rev-vdW-DF2 gives Al(N(CH3)2)(Me-amd) adsorbed on Al/Co-terminated CoAl(110) (Me-amd: N,N'-dimethylacetamidinate) a net Bader charge on the adsorbate of 0.45 e, a work function change on adsorption (one adsorbate per 1.6 nm²) of -1.08 eV and a highest harmonic wavenumber of the adsorbate of 3055 cm-1.

HSE06 on r2SCAN geometries predicts that a Zn atom (bonded to 4 O; 3.58 Å from the defect) at an O vacancy (charge 0; the missing O was bonded to 2 Ga and 2 Zn; nearest metals Ga at 1.4 Å, Ga at 1.6 Å, Zn at 2.1 Å, Zn at 2.6 Å and Ga at 3.4 Å) in amorphous ternary oxide containing gallium and zinc in a mole ratio of 2 to 1 (remark: such values missed their lab check; a learned potential made the glass) has a quadrupole coupling C_Q of ⁶⁷Zn of 29.9 MHz.

DFT-r2SCAN gives SnO2 (P42/mnm) with Sb on 4.17% of the Sn sites (1.1×10²¹ cm⁻³) (periodic array of neutral dopants, at the undoped r2SCAN lattice, no spin-orbit coupling) (remark: the same calculation in HSE06 missed its lab check) an optical effective mass of the electrons of 0.402 m_e and a unscreened plasma energy of 1.99 eV.

HSE06-D3(BJ)//r2SCAN+rVV10 gives the reaction Si2H6(g) → SiH3* + SiH3* (dissociative adsorption; SiH3 goes to the Ge atom and SiH3 to the Si atom) at the two atoms of one dimer (bare Ge and bare Si) on otherwise H-covered Ge(001)-2×1 (2.56 nm² cell) (remark: not checked against measurements) an adsorption energy before reaction (negative if bound) of -0.70 eV and a reaction energy (from the separated reactants to the product) of -2.55 eV.

B3LYP-D4/C-PCM gives the second transition state in the aqueous cleavage of the Si-O bond of Si(OH)3-OAs(OH)2 (a cluster model of arsenic-doped oxide) by water (3 further explicit waters, in pure water, associative path; at this point: H transfer) a Si-O distance (bond to the leaving group) of 1.773 Å and a magnitude of the imaginary frequency of 501 cm-1.

G₀W₀@r2SCAN + r2SCAN relaxation energies predicts that a Mg atom occupying a Si lattice site in β-Si₃N₄ (remark: the host's gap may be too narrow; not converged with the cell's size; not checked against measurements) has a transition level above valence band (-1/-2) of 1.59 eV.

RPBE-D3//r2SCAN+rVV10 predicts that EtSH adsorbed on a free sheet of graphene (intact molecule, surface coverage 0.77 nm^-2) (remark: not checked against measurements) has an adsorption energy (negative if bound) of -0.34 eV.

ωB97M-V//ωB97X-D3(BJ) predicts that the gas-phase dissociation PF5⁺ (in loosely held pieces) → PF4 + F⁺ (remark: not checked against measurements) has a dissociation energy at 0 K of 9.98 eV.

r2SCAN+rVV10 gives one H2 molecule in a-SiO₂ after densification (lowest-energy site in one cell, centered 3 Å from the nearest atom of the pristine glass, shortest contact H–O 2.84 Å) (remark: not checked against measurements; the glass is a bond-switching model) a solution energy (from the free gas, negative if bound) of -0.14 eV and a zero-point correction to the solution energy of 0.07 eV.

r2SCAN + Boltzmann transport with a constant relaxation time gives La₂Cu₂In (P4/mbm) (relaxed using the r2SCAN functional) (remark: this method missed its lab check on Hall coefficients for a constant mean free path; the mean Hall coefficient's sign depends on the scattering that is assumed) an ordinary weak-field Hall coefficient at 295 K (negative if electron-like) (field along a) of -1.45 ×10⁻¹⁰ m³/C, an ordinary weak-field Hall coefficient at 295 K (negative if electron-like) (field along c) of -0.758 ×10⁻¹⁰ m³/C and an ordinary weak-field Hall coefficient at 295 K (negative if electron-like) (averaged over directions) of -1.22 ×10⁻¹⁰ m³/C.

r2SCAN+rVV10 predicts that SiBr₄/Co(0001), clean surface (intact molecule, surface coverage 1.19 nm^-2) (remark: at best metastable, as a reacted form is lower in r2SCAN+rVV10) has a deformation energy of the surface of 0.05 eV, a deformation energy of the adsorbate of 0.03 eV, an interaction energy of the deformed adsorbate and surface of -0.86 eV, a nonlocal dispersion term of the adsorption energy of -0.60 eV, a zero-point energy change on adsorption of 0.00 eV and a highest harmonic wavenumber of the adsorbate of 482 cm-1.

r2SCAN on r2SCAN+rVV10 geometries predicts that a Si atom (in C3H9Si; bonded to 3 C, and to Si of the surface) of reacted SiMe3Cl (split into C3H9Si (on Si and Ti) and Cl (on Ti)) on bare C54-TiSi2(001) (coverage 0.64 per nm²) (remark: the thin slab distorts; the surface is metastable, as it has a lower form; other products may be lower) has a Bader charge of Si (ground state) of 2.05 e, a Bader charge of Si (with the core hole, counting its charge) of 0.98 e and an adsorbate's gain of Bader electrons with the core hole (which overstates the charge transfer) of 0.99.

PBE0-D3(BJ)//ωB97X-D3(BJ) gives gaseous W(O)Me⁺ (triplet, cation of: methyloxotungsten) (remark: the singlet is spin-contaminated, so the true gap is probably about twice this) an electronic energy of the singlet relative to the triplet of 0.36 eV.

ωB97M-V/SMD//B3LYP-D4 gives the Si–N scission reaction between F⁻ and a water-solvated silicon nitride cluster (SiF₃-NHSiH₃) (extra explicit waters: 3, etchant: 1 M, mechanism: associative) (remark: this method missed its lab check) a Gibbs energy of the fourth transition state relative to the separated reactants (Si-N breaks, 25 °C) of -35.6 kJ/mol and a Gibbs energy of the product complex relative to the separated reactants (25 °C) of -51.6 kJ/mol.

optB88-vdW//PBE0-D3(BJ) gives the gas-phase reaction Al(N(CH3)2)2(CH3O) → AlH(N(CH3)2)(CH3O) + CH3NCH2 (remark: the same calculation in ωB97M-V missed its lab check on main-group barriers) an activation enthalpy at 298 K (one step) of 154.0 kJ/mol.

r2SCAN+rVV10 gives single Ti atom on suspended pristine single-layer 1H-MoS₂, 6% biaxial tension applied (remark: not checked against measurements; may not be converged; the highest hop lies on one face, not in the crossing) a barrier to pass through the sheet from its deepest site of 1.52 eV.